Calculated properties

formula & system & theory & remark & ¹H isotropic hyperfine coupling constant [MHz] & ¹H hyperfine coupling tensor principal component (smallest in magnitude) [MHz] & ¹H hyperfine interaction along the principal axis of second-strongest coupling [MHz] & principal ¹H hyperfine coupling constant of greatest magnitude [MHz] \\
\hline
amorphous InGaZnO4 & H atom (neighbours Zn at 1.75 Å (which has 3 O), In at 1.87 Å (4 O); nearest O at 2.76 and 2.76 Å; H at 2.13 Å) at an O vacancy holding two H (charge +1; as two H on metals; the missing O was bonded to 2 In, 1 Ga and 1 Zn; nearest metals In at 2.1 Å, Zn at 2.2 Å, Ga at 2.3 Å, In at 2.7 Å and Zn at 3.1 Å) & HSE06 on r²SCAN geometries & a learned potential made the glass; the structure isn't a minimum in HSE06; this form is never the stable one in HSE06 & 53.5 & 48.9 & 49.7 & 62.0 \\